With r²SCAN+rVV10, we obtain for AgCdAlTe3 (I-42d, tetragonal) a modulus of elasticity in shear of 16 GPa and a Young's modulus of 42 GPa.

Calculations on rock-salt ruthenium monohydride with r²SCAN yield a modulus of elasticity in shear of 178 GPa and a Young's modulus of 446 GPa.

Calculations on BaAl2Sb2O7 (R32, rhombohedral) with r²SCAN+rVV10 yield a modulus of elasticity in shear of 25 GPa and a Young's modulus of 66 GPa.

Calculations on SrSc2O2 (I4/mmm, tetragonal) with r²SCAN+rVV10 yield a modulus of elasticity in shear of 26 GPa and a Young's modulus of 65 GPa.

With r²SCAN+rVV10, we obtain for In3AsSe6 (P-1, triclinic) a modulus of elasticity in shear of 11 GPa and a Young's modulus of 28 GPa.

With r²SCAN, we obtain for Sc6RuBi2 (P-62m, hexagonal) a modulus of elasticity in shear of 39 GPa and a Young's modulus of 101 GPa.

Calculations on lanthanum silver oxysulfide (P4/nmm, tetragonal) with r²SCAN+rVV10 yield a modulus of elasticity in shear of 41 GPa and a Young's modulus of 105 GPa.

With r²SCAN, we obtain for Nb3Ru5B2 (P4/mbm, tetragonal) a modulus of elasticity in shear of 159 GPa and a Young's modulus of 402 GPa.

With r²SCAN, we obtain for Lu4Pb2C (I4/mmm) a modulus of elasticity in shear of 50 GPa and a Young's modulus of 122 GPa.

Calculations on HfNb3C4 (Pm-3m, cubic) with LDA yield a modulus of elasticity in shear of 222 GPa and a Young's modulus of 539 GPa.

Calculations on Li3BaAg (P6_3/mmc, hexagonal) with r²SCAN+rVV10 yield a modulus of elasticity in shear of 10 GPa and a Young's modulus of 25 GPa.

Calculations on Sr3Au4Ga4 (Immm) with r²SCAN yield a modulus of elasticity in shear of 22 GPa and a Young's modulus of 58 GPa.

Calculations on ScAu2Al (Fm-3m, cubic) with r²SCAN+rVV10 yield a modulus of elasticity in shear of 24 GPa and a Young's modulus of 68 GPa.

With GGA-PBEsol, we obtain for Nb4CoSi (P4/mcc) a modulus of elasticity in shear of 106 GPa and a Young's modulus of 270 GPa.

Calculations on LaCoSb2 (P4/nmm, tetragonal) with r²SCAN+rVV10 yield a modulus of elasticity in shear of 39 GPa and a Young's modulus of 100 GPa.

With r²SCAN+rVV10, we obtain for Zr3Nb2Ge3 (P63/mcm) a modulus of elasticity in shear of 74 GPa and a Young's modulus of 192 GPa.

With r²SCAN, we obtain for BeO (F-43m) a modulus of elasticity in shear of 166 GPa and a Young's modulus of 399 GPa. In the lab, BeO (P63mc) shows a shear modulus of 145 GPa (ceramic, Thermalox grade, sample density 2.84 g/cm3) and a Young's modulus of 345 GPa.

Calculations on Cs3AgTe2 (R-3c) with r²SCAN+rVV10 yield a modulus of elasticity in shear of 3 GPa and a Young's modulus of 7 GPa.

With r²SCAN, we obtain for LiTb2Pd5 (I4/mmm, tetragonal) a modulus of elasticity in shear of 57 GPa and a Young's modulus of 147 GPa.

With r²SCAN, we obtain for NaTmW2O8 (P2/c, monoclinic) a modulus of elasticity in shear of 44 GPa and a Young's modulus of 115 GPa.

With r²SCAN, we obtain for Ti4VGe3 (I4/mcm, tetragonal) a modulus of elasticity in shear of 87 GPa and a Young's modulus of 217 GPa.

Calculations on SmNi4Si (Cmmm, orthorhombic) with r²SCAN yield a modulus of elasticity in shear of 73 GPa and a Young's modulus of 191 GPa.

With r²SCAN+rVV10, we obtain for ordered CdTe0.5S0.5 (I-42d, tetragonal) a modulus of elasticity in shear of 15 GPa and a Young's modulus of 41 GPa.

Calculations on ordered AgGaSe0.5S1.5 (C2, monoclinic) with r²SCAN yield a modulus of elasticity in shear of 19 GPa and a Young's modulus of 52 GPa.